Computed values

Y4C3 in I-43d by DFT (r2SCAN) => wavenumber of the lowest-lying optical phonon at the Brillouin zone centre (negative if imaginary) 73.17 cm^-1
Ti₄PdPt₃Ge₄ in P4̄3m, cubic by DFT (r2SCAN) => wavenumber of the lowest-lying optical phonon at the Brillouin zone centre (negative if imaginary) 106.8 cm^-1
Hf₂GaPb₃ in P4̄m2, tetragonal, under 3 GPa pressure by hybrid DFT (HSE06) => wavenumber of the lowest-lying optical phonon at the Brillouin zone centre (negative if imaginary) 28.03 cm^-1
Co₃Ge in Pm3̄m, cubic by DFT (LDA) (remark: doubtful) => wavenumber of the lowest-lying optical phonon at the Brillouin zone centre (negative if imaginary) 177.5 cm^-1
W₃Rh₅ in Amm2, orthorhombic, under 4.5 GPa pressure by DFT (r2SCAN) => wavenumber of the lowest-lying optical phonon at the Brillouin zone centre (negative if imaginary) 99.28 cm^-1
SrZn2GaSi in I4mm by HISS => wavenumber of the lowest-lying optical phonon at the Brillouin zone centre (negative if imaginary) 92.06 cm^-1
ScI₃ in R3̄, rhombohedral, biaxially strained by +3% in the (0001) plane, cell otherwise fixed by HSE06+D3 => wavenumber of the lowest-lying optical phonon at the Brillouin zone centre (negative if imaginary) 37.35 cm^-1
HfTaAl₂ in Cmmm, orthorhombic by DFT (r2SCAN) => wavenumber of the lowest-lying optical phonon at the Brillouin zone centre (negative if imaginary) 75.09 cm^-1, electron-phonon interaction constant lambda 0.562, average distance an electron travels between collisions at 300 K 7.380 nm
TaV₂ Laves phase in Fd3̄m, cubic, biaxially strained by +1.6% in the (111) plane, cell otherwise fixed by DFT (r2SCAN) => wavenumber of the lowest-lying optical phonon at the Brillouin zone centre (negative if imaginary) 122.9 cm^-1
perovskite KTaO₃ by DFT (PBEsol) (remark: doubtful: two programs disagree under PBEsol) => wavenumber of the lowest-lying optical phonon at the Brillouin zone centre (negative if imaginary) 80.35 cm^-1
Cu₂In₂SnSb in P4̄m2, tetragonal by DFT (PBEsol) => wavenumber of the lowest-lying optical phonon at the Brillouin zone centre (negative if imaginary) 60.50 cm^-1, phonon-limited in-plane resistivity ρab at 300 K 10.27 μΩ·cm, phonon resistivity ρph parallel to c at T = 300 K 9.907 μΩ·cm, electron-phonon interaction constant lambda 0.377, average distance an electron travels between collisions at 300 K 12.39 nm
Sr₂Pd₃In in R3̄m, rhombohedral, using the Ca₂Pd₃In cell parameters by DFT (PBEsol) => wavenumber of the lowest-lying optical phonon at the Brillouin zone centre (negative if imaginary) 80.23 cm^-1